When the dissociation of Ir(hfac)(CO)* into Ir(CO)* and hfac* on Ir(100) (hfac: hexafluoroacetylacetonate) is calculated with RPBE//rev-vdW-DF2 (remark: a bond is so stretched that an adsorbate may be little more than its pieces; the barrier may be too low, as DFT didn't follow the whole path), the activation barrier relative to the adsorbed reactant is 0.73 eV. When CH$_{3}$CH$_{2}$NH$_{2}$* → CH$_{2}$CH$_{2}$NH$_{2}$* + H* on Co/Si-terminated CoSi$_{2}$(110) is calculated with RPBE//rev-vdW-DF2, the activation barrier relative to the adsorbed reactant is 1.22 eV and the transition-state energy referenced to the vapour-phase reactant is 0.66 eV. When the reaction Mo(N(CH3)2)4* → Mo(N(CH3)2)3* + N(CH3)2* on Si-terminated tetragonal MoSi2(112) precovered with 1.2 N(CH3)2 per nm² (1.65 nm² cell) is calculated with r2SCAN+rVV10//rev-vdW-DF2 (remark: the same calculation in rev-vdW-DF2 missed its lab check on clean surfaces' barriers; the saddle has no imaginary mode on a rigid slab; the barrier may be too low, as DFT didn't follow the whole path; the top lies below the separated reactants or products), the activation barrier relative to the adsorbed reactant is -0.04 eV, the reverse barrier height, E$_{b}$,rev, from products at infinite separation on the surface is 2.51 eV and the transition-state energy referenced to the vapour-phase reactant is -3.49 eV. When BHN(C(CH$_{3}$)(NCH$_{3}$))(CH$_{3}$)* + H* formation from BH$_{2}$N(C(CH$_{3}$)(NCH$_{3}$))(CH$_{3}$)* on a (111)-oriented Rh surface is calculated with RPBE//rev-vdW-DF2 (remark: a lower, chelated state may have been missed; the top lies below the separated reactants or products), the activation barrier relative to the adsorbed reactant is -0.09 eV. We ran optB88-vdW//rev-vdW-DF2 on the reaction CH3CH2CHC* → CH3CHCHC* + H* on Si-terminated HfSi(210) (axes b < c < a) (remark: the same calculation in rev-vdW-DF2 missed its lab check) and found that its activation barrier relative to the adsorbed reactant is 0.56 eV. When the dissociation of adsorbed RhCl3 into adsorbed RhCl2 and adsorbed Cl on the Si-terminated (011) surface of MnP-type RhSi (b < a < c setting) precovered with 15.2 H per nm² (1.58 nm² cell) is calculated with r2SCAN+rVV10//rev-vdW-DF2 (remark: the same calculation in rev-vdW-DF2 missed its lab check on clean surfaces' barriers; an adsorbed state may be short-lived; the saddle has no imaginary mode on a rigid slab), the activation barrier relative to the adsorbed reactant is 0.73 eV. When the reaction MoO2(acac)2* → MoO(acac)2* + O* on Mo(321) precovered with 5.4 CH3 per nm² (1.67 nm² cell, acac: acetylacetonate) is calculated with optB88-vdW//rev-vdW-DF2 (remark: the same calculation in rev-vdW-DF2 missed its lab check on clean surfaces' barriers; the layer rearranges into a higher form than its reference, and a lower one may exist; the barrier may be far too high, as the path may not begin at the reactant's lowest pose; the search may have missed a lower arrangement of the layer), the activation barrier relative to the adsorbed reactant is 1.49 eV. When the reaction Ru(dmbd)(CO)3* → Ru(dmbd)(CO)2* + CO* on Ru(0001) precovered with 3.8 NH per nm² (1.59 nm² cell, dmbd: 2,3-dimethylbutadiene) is calculated with RPBE//rev-vdW-DF2 (remark: a ligand is bound by another atom than usual), the activation barrier relative to the adsorbed reactant is 0.19 eV.